| compound | symmetry | system | theory | remark | result |
|---|---|---|---|---|---|
| AlInTe$_3$ | Cc, No. 9 | Mg substitutional on In (Mg$_{\mathrm{In}}$) | r²SCAN+rVV10 with HSE06 band edges | - | transition level above valence band (0/-1) 0.06 eV; transition level below conduction band (0/-1) 1.55 eV |
| m-hafnium dioxide | - | Sr substitutional on Hf (Sr$_{\mathrm{Hf}}$) | hybrid DFT (HSE06) | the host may rearrange around Sr_Hf(+2); shallow levels aren't counted | highest stable charge 2 e |
| AsSb$_2$Se$_2$ (20-1) surface | C2/m, No. 12 | outermost layer Sb, subsurface SbAsSe | r²SCAN+rVV10 | - | surface energy 0.27 J/m² |
| ISe$_4$Tc$_3$ | P2$_1$/c, No. 14 | Te substitutional on I (Te$_{\mathrm{I}}$) | r²SCAN+rVV10 with HSE06 band edges | - | zero phonon line (hole capture at charge -1) 1.05 eV; relaxation energy (hole capture at charge -1) 0.02 eV; emission peak if radiative (hole capture at charge -1) 1.03 eV; emission width at 300 K (hole capture at charge -1) 0.08 eV |
| SrTiO$_3$ (strontium titanium oxide) | R-3c, No. 167 | Ti monovacancy (V$_{\mathrm{Ti}}$), in the growth regime where the defect forms most readily | r²SCAN with HSE06 band edges | further charges may be stable; By its imaginary polar vibration the perfect crystal would distort at 0 K, and these numbers are for the undistorted form | formation energy with Fermi level at valence band top (charge +2) 3.36 eV; formation energy with Fermi level at valence band top (charge +1) 4.26 eV; formation energy with Fermi level at valence band top (charge 0) 5.40 eV; formation energy with Fermi level at valence band top (charge -1) 6.79 eV; formation energy with Fermi level at valence band top (charge -2) 8.43 eV; formation energy with Fermi level at valence band top (charge -4) 9.74 eV |
| B$_2$CaO$_8$Si$_2$ (001) surface | P-1, No. 2 | outermost layer O, subsurface 2 O, from the bulk band edges | DFT (r2SCAN) | - | electron affinity 1.47 eV |
| KNaTe | Pnma, No. 62 | Na monovacancy (V$_{\mathrm{Na}}$) | r²SCAN+rVV10 with HSE06 band edges | further charges may be stable | transition level above valence band (0/-1) 0.73 eV; transition level below conduction band (0/-1) 2.16 eV |
| Ni$_3$B (trinickel boride) | Pnma, No. 62 | isolated Si solute atom | DFT (r2SCAN) | it replaces B | heat of solution at saturation 0.78 eV; change of volume 7.7 Å³ per solute atom |
| CrMn$_3$O$_8$ | R-3m, No. 166 | - | r²SCAN+U+rVV10 | - | exfoliation energy 22.1 meV/Å²; exfoliation energy 53 meV/atom; layer ionisation energy 8.17 eV; layer electron affinity 7.48 eV |
| C$_6$CoCs$_2$LiN$_6$ (110) surface | Fm-3m, No. 225 | outermost layer 2 N, subsurface 2 C, from the bulk band edges | DFT (r2SCAN) | - | electron affinity 3.23 eV |
| SrSnS3 | Pnma | Sb on Sn's site, in the growth that favours it most | r²SCAN with HSE06 band edges | - | formation energy with Fermi level at valence band top (charge +1) -0.42 eV; formation energy with Fermi level at valence band top (charge -1) 1.67 eV |
| β-platinum(IV) oxide | Pnnm, No. 58 | Cu interstitial (Cu$_{\mathrm{i}}$), chemical potentials set by the host's decomposition products | r²SCAN with HSE06 band edges | - | formation energy with Fermi level at valence band top (charge +2) 1.37 eV; formation energy with Fermi level at valence band top (charge +1) 2.42 eV; formation energy with Fermi level at valence band top (charge 0) 4.31 eV |
| BaS$_2$Sn (001) surface | P2$_1$/c, No. 14 | outermost layer S, subsurface Sn, from the bulk band edges | r²SCAN+rVV10 | - | ionization potential 4.45 eV |
| In$_3$Sc$_2$Se$_6$Y | C2/m, No. 12 | Zr substitutional on Y (Zr$_{\mathrm{Y}}$) | r²SCAN+rVV10 with HSE06 band edges | - | transition level above valence band (+1/0) 0.26 eV; transition level below conduction band (+1/0) 0.47 eV; transition level above valence band (0/-1) 0.49 eV; transition level below conduction band (0/-1) 0.24 eV |
| Co2C | Pnnm | (101) surface, ending in Co over C | DFT (r2SCAN) | - | work function 4.71 eV |
| FeK$_2$O$_7$P$_2$ (001) surface | P-42$_1$m, No. 113 | outermost layer 2 K, subsurface 2 O, from the bulk band edges | hybrid DFT (HSE06) | - | electron affinity -1.38 eV |
| N$_2$O$_3$Zr$_3$ | Cmcm, No. 63 | Ni substitutional on Zr (Ni$_{\mathrm{Zr}}$), 4c site at fractional coordinates (0, 0.19, 0.25), growth optimized for forming this defect | r²SCAN with HSE06 band edges | - | formation energy with Fermi level at valence band top (charge -4) 16.72 eV |
| B2 ZnZr (110) surface | - | outermost layer ZnZr, subsurface ZnZr | DFT (r2SCAN) | - | tensile surface stress averaged over directions 2.1 N/m |
| 2H-molybdenum(IV) sulfide | P6$_3$/mmc, No. 194 | N-Ta pair (N$_{\mathrm{S}}$–Ta$_{\mathrm{Mo}}$) | hybrid DFT (HSE06) | - | transition level above valence band (0/-1) 0.27 eV; transition level below conduction band (0/-1) 1.16 eV; transition level above valence band (-1/-2) 0.82 eV; transition level below conduction band (-1/-2) 0.62 eV |
| zircon-type hafnium orthosilicate | I4$_1$/amd, No. 141 | diffusion of the F$_{\mathrm{O}}$-V$_{\mathrm{O}}$ complex, q = +1 | DFT (r2SCAN) | - | migration barrier (in all three dimensions) 4.23 eV; top of the highest hop in which the guest moves 3.94 eV |
| Ba6Sc2Al4O15 | P2/c | Ba vacancy, site 4g at 0.03 0.25 0.59 | DD-RSH-CAM | - | transition level above valence band (0/-1) 2.38 eV; transition level below conduction band (0/-1) 4.53 eV; transition level above valence band (-1/-2) 2.41 eV; transition level below conduction band (-1/-2) 4.50 eV |
| AgBaLaSSe$_2$ | Cmcm, No. 63 | Zr substitutional on La (Zr$_{\mathrm{La}}$) | hybrid DFT (HSE06) | further charges may be stable | transition level above valence band (+1/0) 2.00 eV; transition level below conduction band (+1/0) 0.31 eV |
| zircon-type lutetium orthovanadate | I4$_1$/amd, No. 141 | neutral vanadium monovacancy (v$_{\mathrm{V}}$), V-rich | DFT (r2SCAN) | - | unrelaxed formation energy 17.17 eV |
| Ta2CoAl3 | R-3m | (01-12) surface, ending in half a plane of Ta over CoAl | DFT (r2SCAN) | - | work function 4.21 eV |
| eta-Ni$_2$OTi$_4$ (110) surface | - | outermost layer 2 Ti, subsurface TiO and, on the other side, outermost layer Ni, subsurface Ti$_3$Ni$_2$O | DFT (r2SCAN) | - | mean surface energy 2.45 J/m²; mean tensile surface stress averaged over directions 1.9 N/m |
| SrGa2O4 | P21 | Ga vacancy, site 2a at 0.29 0.33 0.81 | r²SCAN with HSE06 band edges | - | zero phonon line (electron capture at charge 0) 2.99 eV; relaxation energy (electron capture at charge 0) 1.11 eV; mean phonon energy (electron capture at charge 0) 64 meV; lower bound on the Huang Rhys factor (electron capture at charge 0) 17.3; classical barrier to nonradiative capture (electron capture at charge 0) 0.80 eV; emission peak if radiative (electron capture at charge 0) 1.88 eV |
| Ca$_2$CoIr | R3m, No. 160 | - | r²SCAN+rVV10 | - | states at Fermi level with spin-orbit coupling 0.47 per eV per atom; cohesive energy with spin-orbit coupling 4.21 eV/atom |
| In$_2$MnO$_6$Sn (11-20) surface | R3, No. 146 | outermost layer O, subsurface 2 O and, on the other side, outermost layer O, subsurface O, O and MnIn$_2$Sn | r²SCAN+U | - | mean surface energy 1.43 J/m²; filled surface states above valence top 0.40 eV; mean tensile surface stress averaged over directions 1.8 N/m |
| La2Ti2O7 | P21 | (10-1) surface, ending in O over O, from the bulk band edges | DFT (r2SCAN) | - | electron affinity 2.79 eV |
| Fe5C2 | C2/c | (001) surface, ending in FeC over Fe | DFT (r2SCAN) | - | moment within spheres of topmost atoms (Fe) 2.83 μB |
| CoNbTe$_2$ | Cmce, No. 64 | - | r²SCAN+rVV10 | - | nearest neighbours (Co–Co) 2.51 Å; nearest neighbours (Co–Te) 2.54 Å; nearest neighbours (Co–Nb) 2.61 Å |
| wurtzite boron nitride | - | Cu interstitial (Cu$_{\mathrm{i}}$) | r²SCAN with HSE06 band edges | - | unpaired electrons (charge +1) 0.00; unpaired electrons (charge 0) 1; unpaired electrons (charge -1) 0.00; unpaired electrons (charge -2) 1; unpaired electrons (charge -3) 0.00 |